{"compound": "SbSiSe3", "space_group": "R-3", "system": "(0001) surface", "method": "r²SCAN+rVV10", "surface energy [J/m2]": 0.14}